Formula & Space group & System & Method & Remark & Result \\
\hline
Ru & P63/mmc & In on Ru's site at the coherent twin boundary on (10-12) & DFT-r2SCAN & not checked against measurements; the reference site may not be converged & ΔE$_{seg}$ (smaller-volume site in the fault plane, negative = segregation favored) 0.084 eV; minimum segregation energy among sites near the fault, negative if attractive -0.596 eV \\
Sn_Ta defect 0.8 Å beneath the Si-terminated (10$\bar{1}$2) surface of TaSi$_2$ & - & Sn relaxes off the site & rev-vdW-DF2 & this method missed its lab check on pure metals; reference state: metastable, as a structure with a displaced host atom lies lower & energy of segregation from the corresponding site 4.2 Å deep to this site (negative if favorable) -3.26 eV \\
silicon carbide (SiC) & F$\bar{4}$3m & Al_C at the (111) intrinsic stacking fault, charge -1 & PBEsol on rescaled r²SCAN geometries (VASP) & not checked against measurements; uncertain by about 0.01 eV from the potential step across the fault & dopant segregation energy at the site closest to the fault plane, taken from the side of the polar fault with the lower dopant energy, negative values meaning segregation is favored 0.133 eV; minimum segregation energy over sites near the planar fault, for the side of the polar fault on which the defect has the lower energy, negative if bound to the fault 0.018 eV \\
indium nitride (InN) & P6$_3$mc & Ge replacing In at the I$_2$ fault, (0001) plane,, charge +1 & PBEsol on r²SCAN geometries & not checked against measurements & dopant segregation energy at the site closest to the fault plane, taken from the side of the polar fault with the lower dopant energy, negative values meaning segregation is favored 0.119 eV; minimum segregation energy over sites near the planar fault, for the side of the polar fault on which the defect has the lower energy, negative if bound to the fault 0.004 eV \\
BAs & F-43m & Be on B's site at the coherent twin boundary on (111), a rotation twin, charge -1 & PBEsol on rescaled r²SCAN geometries (VASP) & not checked against measurements; uncertain by about 0.005 eV from the potential step across the fault & dopant segregation energy at the site closest to the fault plane, taken from the side of the polar fault with the lower dopant energy, negative values meaning segregation is favored -0.011 eV; minimum segregation energy over sites near the planar fault, for the side of the polar fault on which the defect has the lower energy, negative if bound to the fault -0.028 eV \\
Pt & Fm-3m & Pd on Pt's site at the intrinsic stacking fault on (111) & PBEsol on r²SCAN geometries & not checked against measurements & E$_{seg}$ at the site nearest the fault plane, negative for binding -0.008 eV; minimum segregation energy among sites near the fault, negative if attractive -0.012 eV \\
ruthenium aluminide (RuAl) & Pm$\bar{3}$m & Mn substituting for Al at the (112) antiphase boundary, with a shift of 1/2[11-1], after sliding sideways from the ideal structure & PBEsol on r²SCAN geometries & not checked against measurements; this method finds another magnetic state & E$_{seg}$ at the site nearest the fault plane, negative for binding -0.211 eV \\
RhAl & Pm-3m & Mn on Rh's site at the antiphase boundary on (110), with a shift of 1/2[1-11], after sliding sideways from the ideal structure & DFT-r2SCAN & not checked against measurements & E$_{seg}$ at the site nearest the fault plane, negative for binding -0.754 eV \\